Q: What does r2SCAN+rVV10 give for CO on α-quartz SiO2(0001) with a surface F density of 9.7 nm⁻² (coverage 0.70 per nm², intact)?
A: The shortest non-bonded adsorbate C to surface Si distance is 3.48 Å and the largest change in C–O bond distance upon adsorption is -0.001 Å.